CaV<sub>5</sub>O<sub>7</sub> [P2<sub>1</sub>/m] | r²SCAN+U | EFG tensor eigenvalue V<sub>zz</sub> for Ca 3.23 ×10²¹ V/m² | asymmetry parameter η of the Ca EFG tensor 0.30 | size of the Ca NMR quadrupolar coupling C<sub>Q</sub> 3.18 MHz | highest Ca NQR frequency 0.676 MHz
lead pyroarsenate (Pb<sub>2</sub>As<sub>2</sub>O<sub>7</sub>) [C2/m] | r2SCAN | EFG tensor eigenvalue V<sub>zz</sub> for Pb 9.18 ×10²¹ V/m² | asymmetry parameter η of the Pb EFG tensor 0.71 | EFG tensor eigenvalue V<sub>zz</sub> for As 14.9 ×10²¹ V/m² | asymmetry parameter η of the As EFG tensor 0.24 | size of the As NMR quadrupolar coupling C<sub>Q</sub> 112 MHz | highest As NQR frequency 56.5 MHz
VAlAsO [P4/nmm] | r2SCAN | EFG tensor eigenvalue V<sub>zz</sub> for O -1.15 ×10²¹ V/m² | asymmetry parameter η of the O EFG tensor 0.00 | size of the O NMR quadrupolar coupling C<sub>Q</sub> 0.710 MHz | highest O NQR frequency 0.213 MHz
Sr<sub>2</sub>NiZn<sub>2</sub> [C2/m] | r2SCAN | EFG tensor eigenvalue V<sub>zz</sub> for Ni 1.81 ×10²¹ V/m² | asymmetry parameter η of the Ni EFG tensor 0.40 | size of the Ni NMR quadrupolar coupling C<sub>Q</sub> 7.09 MHz | highest Ni NQR frequency 3.64 MHz
K2TaPN4 [I-4] | r2SCAN | EFG tensor eigenvalue V<sub>zz</sub> for N 2.55 ×10²¹ V/m² | asymmetry parameter η of the N EFG tensor 0.27 | size of the N NMR quadrupolar coupling C<sub>Q</sub> 1.26 MHz | highest N NQR frequency 1.03 MHz
NiZr<sub>2</sub>Se<sub>4</sub> [C2/m] | r2SCAN | EFG tensor eigenvalue V<sub>zz</sub> for Ni 2.47 ×10²¹ V/m² | asymmetry parameter η of the Ni EFG tensor 0.99 | size of the Ni NMR quadrupolar coupling C<sub>Q</sub> 9.67 MHz | highest Ni NQR frequency 5.56 MHz | EFG tensor eigenvalue V<sub>zz</sub> for Zr -3.09 ×10²¹ V/m² | asymmetry parameter η of the Zr EFG tensor 0.27
Ti<sub>3</sub>Ni<sub>4</sub>Sb<sub>4</sub> [I-42m] | r2SCAN | EFG tensor eigenvalue V<sub>zz</sub> for Ni -2.91 ×10²¹ V/m² | asymmetry parameter η of the Ni EFG tensor 0.03 | size of the Ni NMR quadrupolar coupling C<sub>Q</sub> 11.4 MHz | highest Ni NQR frequency 5.70 MHz
SrMg<sub>2</sub>Pd [Cmcm] | r2SCAN | EFG tensor eigenvalue V<sub>zz</sub> for Sr 5.05 ×10²¹ V/m² | asymmetry parameter η of the Sr EFG tensor 0.77 | size of the Sr NMR quadrupolar coupling C<sub>Q</sub> 37.2 MHz | highest Sr NQR frequency 5.89 MHz | EFG tensor eigenvalue V<sub>zz</sub> for Mg 1.10 ×10²¹ V/m² | asymmetry parameter η of the Mg EFG tensor 0.64